Calculated properties

Cu2CdGeTe4 (I-42m), Rh substituting for Cd, 1 in 4
functional: PBEsol
substitutional energy: 0.94 eV

CuHf6Zn5 (No. 71), (001) slab, t_film = 6.9 Å
functional: r²SCAN
average nearest-neighbor distance: 2.802 Å
extent of the slab's atomic coordinates along the surface normal: 4.757 Å
min. internuclear distance: 2.771 Å

Ga2In4P5Sb (No. 5)
functional: LDA
remark: doubtful: it includes the strain energy of another functional's geometry
E_form: -0.21 eV/atom

AcHO2 (P21), (100) surface, 8.5 Å film
functional: MS2
ionization energy: 4.55 eV

HfPo (P63/mmc), (11-20) surface, 7.4 Å film
functional: r²SCAN
surface energy γ: 0.54 J m-2

Ag4Au5Pt (No. 123)
functional: r²SCAN
remark: doubtful
electronic DOS in a window of about ±0.4 eV centered on the Fermi energy: 0.347 states/eV per atom

S2Se2SnW (No. 8)
functional: r2SCAN+SOC
electronic DOS in a window of about ±0.2 eV centered on the Fermi energy: 0.319 states/eV per atom

Co5Se8 (No. 119), neutral selenium vacancy (3-fold site), 26-atom supercell
functional: LDA
electronic DOS in a window of about ±0.4 eV centered on the Fermi energy: 0.797 states/eV per atom

Ag4Al3, slab model of the (100) surface, slab thickness ca. 11 Å, Miller indices {211} in the underlying cubic lattice, Li substitution at the outermost Ag positions
functional: HSE06
WF: 2.87 eV

CrFeSi2Y (No. 119), (100) slab, t_film = 7.7 Å
functional: PBEsol+DMFT
largest long-lived d-shell local moment in the paramagnetic state: 3.528 μB
largest instantaneous d-shell magnetic moment: 3.752 μB

V2Ta3Nb2C7 (R3m), O substituting for C (site 3 of 7), 14.3% O
functional: rev-vdW-DF2
electronic DOS in a window of about ±0.4 eV centered on the Fermi energy: 0.478 states/eV per atom

Au4Cu3In (No. 12), neutral copper antisite on the indium site, 32-atom supercell
functional: r2SCAN+D3(BJ)
electronic DOS in a window of about ±0.4 eV centered on the Fermi energy: 0.300 states/eV per atom